With LC-ωPBE-D3(BJ)/SMD//B3LYP-D4, we obtain for the aqueous cleavage of the Ge-Si bond of Ge(OH)2-Si on an edge of a ten-atom cage cut from silicon and capped with H, as on a (100) face, with Si elsewhere (a cluster model of SiGe) by F⁻ (3 further explicit waters, etchant at 1 mol/L, associative path) (remark: this method missed its lab check; ωB97M-V's barriers for Ge and SiGe are far above those from measured etch rates) an activation free energy at 25 °C (largest rise from the reactants or any earlier minimum) of 136.7 kJ/mol and a lg(k/s⁻¹) per bond from Eyring theory at 25 °C and c(etchant) = 1 mol/L of -11.2. Calculations on trigonal Si3N4 (P31c, trigonal) (α-Si3N4 prototype, [11-20] shear on (0001), all other stresses held at zero) with r2SCAN (remark: not checked against measurements; the indices depend on the axes' setting, which may be turned 180° about c from the usual one) yield an engineering shear strain γm corresponding to the stress maximum of 35 %.